[GW (G0W0@PBE)] Ga2InScO6 [#164], 1 + 1 superlattice: calculated energy gap = 3.89 eV